{"formula": "LiAl", "sg": "Fd-3m", "case": "randomly placed Li vacancies, 6.2 per 100 lattice sites, or 12% of the Li sites, atoms at rest, averaged over directions", "xc": "LDA + Kubo-Greenwood on PBEsol geometries", "remark": "not checked against measurements; over 15% unsure, as the sampled cells differ; the extrapolation to zero broadening is over 20% unsure; the cells have too few levels near the Fermi level for a sure extrapolation; unreliable and perhaps mostly an artifact, as the method gives even the perfect crystal a sizable resistivity", "residual resistivity ρ0 [μΩ-cm]": 11.8, "residual resistivity per unit defect concentration [μΩ cm per % of sites]": 1.9}
{"formula": "amorphous HfO2 layer between (001)-oriented Ti3AlC electrodes", "case": "O atom (bonded to 2 Hf at 2.00 to 2.05 Å and 1 Ti at 2.02 Å; 2.0 Å into the amorphous HfO2 from the electrode's outer plane) in a stack", "xc": "r2SCAN ΔSCF", "remark": "atoms' shifts narrowly missed their lab check; one small model of the interface; the stack's own moments are left out; the shift's zero is unsure by a few tenths of an eV", "O 1s binding energy shift relative to the average in amorphous HfO2 at 3 to 5.5 Å from the metal [eV]": -0.56}